Simulation summary

formula, symmetry, system, theory, remark, result
orthorhombic Al2RhLa (001), Cmcm, 10.9 Å thick film, DFT (PBEsol), -, E_surf 1.52 J/m2
tetragonal PdBaN, P42/mmc, "chlorine-on-nitrogen substitution, 1 out of 8", DFT (PBEsol), -, energy of substitution -0.75 eV
orthorhombic Al2Ga3P4Sb (100), Imm2, 7.9 Å thick film, hybrid DFT (HSE06), -, ionisation energy 5.14 eV
orthorhombic CoVAs (001), Pnma, 3.4 Å thick film, DFT (r2SCAN), -, net magnetization 0.64 μB/atom
rhombohedral Th2S2SeH2, R-3m, "two-dimensional crystal, 2-layer stack", HSEsol, -, conduction-band effective mass 0.50 m0
orthorhombic TlNa4I5 (010), Immm, 13.2 Å thick film, MS-B86bl, -, EA 1.86 eV
hexagonal CoIr3 (11-20), P-6m2, 5.4 Å thick film, DFT (PBEsol), -, mean distance to the closest neighbouring atom 2.491 Å; film thickness (nucleus to nucleus) 3.905 Å; shortest interatomic distance d_min 2.429 Å
AlMoSb, -, "(100)-oriented slab, ~9 Å thick", DFT (LDA), -, density of electronic states g(E) within roughly 0.2 eV on either side of the Fermi level 0.796 states/eV per atom
BaLaCuS3, Pnma, "Zn substituting for Cu, 1 in 8", hybrid DFT (HSE06), -, calculated widest DOS gap near the Fermi level E_F 1.876 eV; calculated E_gap (HOMO-LUMO) 0.000 eV
A15 AuNb3, -, -, DFT (r2SCAN), -, density of electronic states g(E) within roughly 0.4 eV on either side of the Fermi level 1.153 states/eV per atom
Sr2PtCd3Al4, P-4m2, -, DFT (r2SCAN), "doubtful: the k-mesh, or the interpolation on it, may be too coarse", a 4.523 Å; c-axis length 11.19 Å
monoclinic CdVI4, C2/m, "two-dimensional crystal, 2-layer stack", rVV10, -, EA 4.50 eV
tetragonal Ga7AuLa2, P-4m2, "neutral helium interstitial, calculated in a cell of 30 atoms", DFT (r2SCAN), -, density of electronic states g(E) within roughly 0.4 eV on either side of the Fermi level 0.266 states/eV per atom
La2Ir4Sn3Ge, P-4m2, "neutral Sn-on-Ir antisite (site 1 of 3), 30-atom cell", DFT (r2SCAN), -, density of electronic states g(E) within roughly 0.4 eV on either side of the Fermi level 0.536 states/eV per atom
trigonal Co2Y3 (0001), P-3m1, 11.6 Å thick film, DFT (PBEsol), -, vacuum work function 2.58 eV
tetragonal Al2Cu2Co (110), I4mm, 6.3 Å thick film, PBEsol+DMFT, -, largest persistent d-electron local moment in the paramagnet 0.785 μ_B; largest instantaneous d-electron local moment 1.536 μ_B; mass enhancement m*/m 1.883